DFT results

| formula | space group | method | heat of formation [eV atom⁻¹] | experiment |
|---|---|---|---|---|
| BaSn3 | P63/mmc | PET-OMAD-S (machine-learned potential) | -0.52 | formation enthalpy -194.6 kJ/mol |